ordered Sn$_{0.75}$Ge$_{0.25}$O, nanosheet / DFT-HSE06 (remark: doubtful) / ionization potential (IP) 5.9 eV
Cd$_{3}$Se$_{2}$Te (P3m1, no. 156), As-for-Se substitution (As$_{\mathrm{Se}}$) (site 1 of 2), 1/18 substitution / BLYP / theoretical energy separation between the highest filled and lowest empty states 0.000 eV
In2AlAsSb2 (Imm2), (010) surface, 6.6 Å film / DFT-r2SCAN / mean distance to the closest neighbouring atom 2.671 Å / slab thickness between the outermost nuclei 4.844 Å / minimum interatomic distance 2.604 Å
VS$_{2}$ (P-3m1, no. 164), nanosheet, 4 monolayers / PBE+D3(BJ) / energy of cleavage 0.6 J m⁻²
GaS (P-6m2, no. 187), nanosheet, 2 monolayers / r2SCAN+D3(BJ) / energy of cleavage 0.3 J m⁻²
rock salt NbC / WC / electronic density of states near the Fermi level (within about 0.4 eV) 0.360 states/eV per atom
Ti$_{2}$CoNiSi$_{2}$ (Pmn2$_{1}$, no. 31), Hf-for-Ti substitution (Hf$_{\mathrm{Ti}}$) (site 2 of 2), 12.5% Hf doping / DFT-PBE / electronic density of states near the Fermi level (within about 0.4 eV) 0.705 states/eV per atom
fcc Ca (Fm-3m), (110) surface, 5.9 Å film / DFT-PBEsol (remark: doubtful: it includes the strain energy of another functional's geometry) / surface formation energy 0.6 J m⁻²
W$_{3}$MoSe$_{3}$S$_{3}$Te$_{2}$ (Pm, no. 6) / r2SCAN+D3(BJ) / volume 21 Å^3/atom
In$_{6}$Te$_{2}$Se$_{3}$S (Cm, no. 8), nanosheet, 1 ML / PBE+D3 (remark: doubtful) / ionization potential (IP) 5.6 eV
ordered Mg$_{0.6}$Zn$_{0.4}$O (I4/mmm, no. 139), (110) surface, 8.5 Å thick / DFT-PBEsol / theoretical direct band gap 2.543 eV
SnGe$_{4}$C (P3m1, no. 156) / DFT-PBE / electronic density of states near the Fermi level (within about 0.2 eV) 0.173 states/eV per atom / isotropic shear modulus μ (Hill approximation) 33.37 GPa / E$_{VRH}$ 84.98 GPa / single-crystal elastic constant C11 96.89 GPa / single-crystal elastic constant C12 43.04 GPa / single-crystal elastic constant C13 35.52 GPa
ordered Mg$_{0.75}$Zn$_{0.25}$O (Pm-3m, no. 221), neutral O vacancy (V$_{\mathrm{O}}$) (next to 6 Mg), supercell size: 32 atoms / DFT-PBEsol / mean outward relaxation of the nearest neighbours around the defect 0.018 Å / maximum atomic displacement in the host lattice 0.018 Å
Cu$_{3}$Ni (Pm-3m, no. 221) / EAM (force field) / θ$_{D}$ from the mean sound velocity 370.8 K
Hf$_{4}$ZrNbN$_{6}$ (P3m1, no. 156), neutral Hf vacancy (V$_{\mathrm{Hf}}$) (site 4 of 4), supercell size: 36 atoms / DFT-r2SCAN / mean outward relaxation of the nearest neighbours around the defect 0.116 Å / maximum atomic displacement in the host lattice 0.240 Å
ScVSi$_{4}$ (F222, no. 22) / MACE-MPA-0 (machine-learned potential) / lowest ω$_{opt}$(Γ) (< 0 if imaginary) 145.1 cm⁻¹